DFT results

RPBE on r²SCAN+rVV10 geometries predicts that the RuO2/o-Hf0.5Zr0.5O2/RuO2 stack in short circuit ((001)-oriented Pca2_1 film, O-terminated (100) electrodes) (8 cation planes thick, ordered alloy, rutile RuO2 strained to fit the film, abrupt single-domain model, polarization counted from cubic fluorite, with 1/2 O added and 1/2 H added for each outermost cation at its top interface, at the top electrode) (remark: the same calculation in r2SCAN+rVV10 missed its lab check; sensitive to spin; includes any change in the interface's bonding) has a ΔφBn on switching P from pointing toward the electrode to pointing away from it of -0.03 eV.

HSE06-D3(BJ)//r²SCAN+rVV10 predicts that the reaction O-H* + Si2Cl6 + NMe3 → O-Si(SiCl3)Cl2* + NMe3·HCl (first ligand exchange; SiCl3 = trichlorosilyl) on low-cristobalite SiO2(101) carrying 4.9 single (Q³) SiOH groups per 100 Å² (1.63 nm² cell) (remark: not checked against measurements) has an E_coads of both molecules prior to reaction, negative for binding of -1.60 eV and an energy of the separated products relative to the separated reactants for the best site identified of -1.52 eV.

HSE06 gives C on Si's site next to C on Si's site in 3C-SiC (space group F-43m) (in its lowest form at each charge) (remark: the pair may not be bound; not checked against measurements) a lowest eigenvalue of the elastic dipole tensor in charge state 0 (positive for lattice expansion) of -29.7 eV, a middle principal value of the elastic dipole tensor Pij at q = 0 (positive = expands the crystal) of -28.9 eV and a highest principal component of the elastic dipole tensor, P_max (charge state 0, positive for expansion of the host) of -27.6 eV.

HSE06-D3(BJ)//r²SCAN+rVV10 predicts that the reaction N-AlH2(NEtMe2)* + NH3 → N-AlH(NH2)(NEtMe2)* + H2 (co-reactant's ligand exchange; following N-H* + AlH3(NEtMe2) → N-AlH2(NEtMe2)* + H2; the grafted Al is bonded to one N and two NH2 of the surface) on NH2/H-terminated AlN(10-10) (one NH2 per surface Al, one H per surface N) (0.93 nm² cell) (remark: not checked against measurements; a ligand had already left the adsorbed group, unlike in the equation; the reference surface relaxed to a lower form; the starting fragment isn't quite the equation's) has a reactant adsorption energy (negative if bound) of -0.35 eV, an overall reaction energy ΔE (isolated reactants → isolated products) of -0.56 eV, an energy of the separated products relative to the separated reactants for the best site identified of -0.61 eV, a ΔE (separated reactants → adsorbed products, before desorption) of -0.67 eV and a volatile by-product desorption energy of 0.11 eV.

r²SCAN predicts that Mo_i at the core of the undissociated 60° dislocation in cubic Si (space group Fd-3m) (Burgers vector 1/2⟨110⟩, line along ⟨110⟩, glide plane (111), core structure: glide set, with a 5/7 ring and its core atoms paired along the line, one defect per 15.4 Å of line) (remark: this method missed its lab check; the clean dislocation would itself be charged) has a segregation energy to the dislocation for charge state 0, sign chosen so that positive means attraction of 0.39 eV.

r²SCAN predicts that an O atom (bonded to 1 In and 2 Ga; 2.73 Å from the defect) at an O vacancy holding one H (charge -1; as H on metal; the missing O was bonded to 3 Ga; nearest metals Ga at 1.8 Å, Ga at 1.8 Å, Ga at 2.0 Å, Ga at 3.3 Å and Ga at 3.6 Å) in amorphous oxide of In and Ga in the atomic ratio 1:5 (remark: not checked against measurements; a learned potential made the glass; metals trap two of the electrons, and in HSE06 such forms are almost never as stable as charge +1; without the cell's charged background, about 0.2 eV higher per unit of positive charge; with the core hole its sign may differ) has an O 1s binding energy shift without final-state effects, relative to the O average in the defect-free film of -0.16 eV and an initial-state contribution to the O 1s binding energy shift, referenced to the same atom with no defect present of 0.02 eV.

r²SCAN+rVV10//rev-vdW-DF2 predicts that the reaction Mo(PhEt)2* → Mo(PhEt)* + PhEt* on Mo(321) precovered with 0.6 PhEt per nm² (1.67 nm² cell, PhEt: ethylbenzene) (remark: the same calculation in rev-vdW-DF2 missed its lab check on clean surfaces' barriers) has a ΔETS relative to the clean surface (gas-phase reference for both) of 0.34 eV.

r²SCAN gives the 16 O atoms (those within 4 Å of the defect) at an O vacancy holding two H (charge 0; as two H on metals; the missing O was bonded to 2 In and 1 Zn; nearest metals Zn at 1.8 Å, In at 1.9 Å, In at 2.4 Å, In at 3.1 Å and Zn at 3.6 Å) in amorphous oxide of In and Zn in the atomic ratio 1:2 (remark: not checked against measurements; a learned potential made the glass) a mean initial-state O 1s core-level shift (CLS) in binding energy vs. the same atoms without the defect of 0.08 eV.